{"formula": "Mo(CH3)Br3 + H → MoBr3 + CH4 reaction with all species adsorbed on Mo(110)", "xc": "RPBE//rev-vdW-DF2", "remark": "the path may rise further; only an estimate, as no saddle converged; a reactant or product has no intact minimum", "activation energy E_a (reference: reactants adsorbed separately) [eV]": 0.90}
{"formula": "conversion of Si3H8* and Cl* into SiH3SiH2SiH2* and HCl* over the silicon-terminated (10-11) facet of hexagonal MoSi2", "xc": "rev-vdW-DF2", "remark": "this method missed its lab check; a lower path, on which other bonds change too, may exist", "activation energy E_a (reference: reactants adsorbed separately) [eV]": 1.71}
{"formula": "RuCl2(CO)3 + Al → RuCl(CO)3 + AlCl reaction with all species adsorbed on Ru(0001)", "xc": "rev-vdW-DF2", "remark": "this method missed its lab check", "activation energy E_a (reference: reactants adsorbed separately) [eV]": 0.27}
{"formula": "CH3CH(CH3)O + NH3 → CH3CH(CH3)OH + NH2 reaction with all species adsorbed on N/Ti-terminated TiN(100)", "xc": "RPBE//rev-vdW-DF2", "remark": "the saddle has no imaginary mode on a rigid slab; the top lies below the separated reactants or products", "activation energy E_a (reference: reactants adsorbed separately) [eV]": 0.81}